First-principles data

Crystal & Symmetry & System & Theory & Energy of substitution [eV] \\
\hline
Cd4Hg2S3Se3 & Pmm2 & P substituting for Se (site 1 of 3), 1 in 6 & PET-MAD-S 1.6 (machine-learned potential) & 2.01 \\